Simulation summary

Compound; Symmetry; Case; Method; Remark; Conduction-band effective mass [m_e]
CaBi2O4; Fdd2, #43; -; r²SCAN; -; 0.48
YBiO2I2; P4mm, #99; -; BEEF-vdW; -; 0.28
Cs2PdTeO6; P-3m1, #164; -; GGA-PBEsol; -; 4.33
In6TaVO8; Pmm2, #25; -; SCAN; -; 0.86
HfSn2S4Se2; C2/m; sheet, 2 layers; HSE06+D3(BJ); -; 0.61
Rb2CuAuIBr5; Fmm2, #42; -; GGA-PBEsol; -; 0.26
BaAu2SnS4; I222; -; mBJ; -; 0.63
CaGaAsO; P63mc; -; HISS; doubtful; 0.27
Na4Li4HfSnO8; P-1, #2; -; r²SCAN; -; 0.48
CsTlTe; P3m1; -; r²SCAN; -; 0.85
InSiO3; P-31m, #162; -; r²SCAN; -; 0.37
Cs3RbGd4Se8; R-3m, #166; -; HISS; -; 0.47